compound & system & functional & remark & bond distance of the new Si–Cl bond in the final state [Å] & bond distance of the new O–H bond in the final state [Å] \\
\hline
amorphous SiO$_{2}$ with a surface OH concentration of 4.1 × 10¹⁴ cm⁻² & etch step (*O)2Si(OH)2 + HCl(g) → (*O)SiCl(OH)2 + *OH (HCl breaking the Si-O back bond), site with one Si atom initially bonded to four O atoms (1.60, 1.63, 1.64, 1.64 Å), 1.45 nm² surface cell & r2SCAN+rVV10 & one patch of a glass that a learned potential made; one site of one small amorphous model; the surface is metastable, as it has a lower form & 2.09 & 0.96 \\